Simulation summary

formula & case & method & remark & result \\
\hline
a-Ta2O5 functionalized with OH at 4.7 groups/nm² & Ta atom (in C6H18N3Ta; bonded to 3 N, and to 2 O of the surface) of the adsorbed product of the step O-H* + O-Ta(NMe2)4* → (O)2Ta(NMe2)3* + HNMe2 (earlier: Ta(NMe2)5 binds at O-H and loses NMe2 as HNMe2), coverage 0.79 per nm² & PBEsol ΔSCF on r2SCAN+rVV10 geometries & its lab check passed, but had no case like this; one small patch, and a learned potential made the glass; the surface is metastable, as it has a lower form; its calibration, in a metal, may not carry over; the product may have lower forms; less sure for a transition metal in a compound & Ta 4f7/2 core ionization energy (relative to the vacuum level of the surface with no adsorbate, calibrated using one experimental peak) 29.74 eV \\
bare Ta(110) & surface Ta atom (bonded to 10 Ta, and to O of the adsorbate; 0.1 Å above the adsorbate-free surface's top heavy atom; one of 4 alike) beside reacted H2O2 (split into 2 × OH (on Ta)), coverage 0.81 per nm² & r2SCAN ΔSCF on r2SCAN+rVV10 geometries & other products may be lower & binding energy of the Ta 4f7/2 photoemission line (zero at the Fermi level, calibrated using one measured line) 22.17 eV; Ta 4f7/2 binding energy shift relative to the substrate peak 0.60 eV; Ta 4f7/2 core-level shift excluding final-state screening, relative to the same line of the substrate 0.71 eV; final-state term of ΔE_B(Ta 4f7/2) relative to the substrate peak -0.11 eV \\
bare θ-TaN(0001), ending in Ta & surface Ta atom (bonded to 3 N, and to O of the adsorbate; level with the adsorbate-free surface's top heavy atom; one of 2 alike) beside reacted HCOOH (split into CH2O (on Ta) and O (on Ta)), coverage 1.12 per nm² & RPBE ΔSCF on r2SCAN+rVV10 geometries & its lab check passed, but had no case like this; the surface is metastable, as it has a lower form; its calibration, in a metal, may not carry over; other products may be lower & binding energy of the Ta 4f7/2 photoemission line (zero at the Fermi level, calibrated using one measured line) 22.92 eV \\
bare Si0.5Ge0.5(100), with buckled dimers (p(2×2)) & Ta atom (bonded to 5 Cl, and to Ge of the surface) of intact adsorbed TaCl5, coverage 0.82 per nm² & r2SCAN ΔSCF on r2SCAN+rVV10 geometries & its lab check passed, but had no case like this; one random arrangement of the alloy; partly dissociated, with a bond stretched by over 18%; its calibration, in a metal, may not carry over; less sure, as electrons probably drifted into a level that the hole pulls down; less sure for a transition metal in a compound & Ta 4f7/2 core ionization energy (relative to the vacuum level of the surface with no adsorbate, calibrated using one experimental peak) 30.76 eV \\
hydroxylated (0001) slab of hexagonal La2O3 (OH coverage: 10.0 nm⁻²) & Ta atom (in C8H24N4Ta; bonded to 4 N, and to 2 O of the surface) of the adsorbed product of the step O-H* + Ta(NMe2)5 → O-Ta(NMe2)4* + HNMe2, coverage 0.83 per nm² & HSE06 ΔSCF on r2SCAN+rVV10 geometries & its lab check passed, but had no case like this; one of several forms of this termination; the surface is metastable, as it has a lower form; its calibration, in a metal, may not carry over; the product may have lower forms; a little less sure, as it converged slowly; less sure for a transition metal in a compound & Ta 4f7/2 core ionization energy (relative to the vacuum level of the surface with no adsorbate, calibrated using one experimental peak) 28.38 eV \\
monoclinic HfO2(-111) fluorinated to 18.3 F atoms/nm² & Ta atom (bonded to 5 Cl, and to F of the surface) of intact adsorbed TaCl5, coverage 0.76 per nm² & r2SCAN ΔSCF on r2SCAN+rVV10 geometries & its lab check passed, but had no case like this; the surface is metastable, as it has a lower form; partly dissociated, with a bond stretched by over 18%; its calibration, in a metal, may not carry over; a bond of the surface opens; less sure for a transition metal in a compound & Ta 4f7/2 core ionization energy (relative to the vacuum level of the surface with no adsorbate, calibrated using one experimental peak) 34.35 eV \\